DFT results

a bilayer of H-WSTe (S-W-Te from the bottom) midway between AbA BaB and AbA CbC stacking, sites lettered from the bottom, anions in capitals | r²SCAN+rVV10 (remark: not checked against measurements; rough, as the gap is nearly or fully closed) | energy difference ΔE with respect to the AbA BaB stacking order: 25.80 meV per unit cell | vertical separation between the closest atomic planes of neighboring layers: 3.475 angstrom | potential step (top vacuum minus bottom vacuum): 2717.6 mV
bilayer of H-MoSTe (S-Mo-Te from the bottom) in AbA CbC stacking, atomic planes listed from the bottom, A/B/C for anions and a/b/c for cations | r²SCAN+rVV10 (remark: not checked against measurements; rough, as the gap is nearly or fully closed) | energy difference ΔE with respect to the AbA BaB stacking order: 22.36 meV per unit cell | potential step (top vacuum minus bottom vacuum): 2596.9 mV | electron transfer between the layers (positive when the upper layer gains electrons): 12.44 ×10¹² cm⁻²
bilayer of H-WSeTe (Se-W-Te from the bottom) midway between AbA BaB and AbA CbC stacking, atomic planes listed from the bottom, A/B/C for anions and a/b/c for cations | LDA (remark: not checked against measurements) | energy difference ΔE with respect to the AbA BaB stacking order: 41.90 meV per unit cell | vertical separation between the closest atomic planes of neighboring layers: 3.393 angstrom | potential step (top vacuum minus bottom vacuum): 1219.2 mV